First-principles data

HfTiV2O8 (#35), neutral vanadium vacancy defect (site 1 of 2), 24 atoms per supercell, pure elements as reference | r2SCAN (remark: doubtful: it includes the strain energy of another functional's geometry) | energy of formation 8.33 eV
pyrite platinum diphosphide, neutral phosphorus vacancy defect, Pt-rich case, periodic cell with 24 atoms | PET-OMat-S (machine-learned potential) | energy of formation 2.12 eV
KLaC4 (#5), neutral lanthanum vacancy defect, 24 atoms per supercell, pure elements as reference | PBE (remark: doubtful: it includes the strain energy of another functional's geometry) | energy of formation 5.58 eV
Cd2HgS2Se (#156), neutral cadmium vacancy defect (next to 1 S and 3 Se), 24 atoms per supercell, pure elements as reference | SevenNet-0 (machine-learned potential) | energy of formation 2.82 eV
rhombohedral Sb (R-3m), neutral N interstitial, under -2% of biaxial strain in the (0001) plane, 32-atom cell, from the pure elements | MACE-MPA-0 (machine-learned potential) (remark: doubtful: it relaxed to a cell whose proportions differ from the given one's by over 8%) | energy of formation 2.08 eV
In6N5P (#156), neutral nitrogen vacancy defect (site 3 of 5), 36 atoms per supercell, pure elements as reference | LDA (remark: doubtful: it includes the strain energy of another functional's geometry) | energy of formation 1.69 eV
Pb2Bi2Te5 (P-3m1), neutral Te-on-Bi antisite, 36-atom cell, from the pure elements | r2SCAN+rVV10 | energy of formation 1.06 eV
ordered Sc0.6In0.4N (#12), neutral nitrogen vacancy defect (next to 1 In and 5 Sc), 30 atoms per supercell, pure elements as reference | SCAN (remark: doubtful: it includes the strain energy of another functional's geometry) | energy of formation 3.75 eV